DFT results

Crystal	Symmetry	System	Method	a [Å]	Cell length c [Å]	Doped-site bond distance d_avg, averaged over the 10 nearest neighbours [Å]	ΔV_atom/V_atom [%]
TaSi2 (tantalum disilicide)	P3112, no. 151	Mg on the Ta site, 1 out of 9	r2SCAN	4.776	6.615	2.730	0.732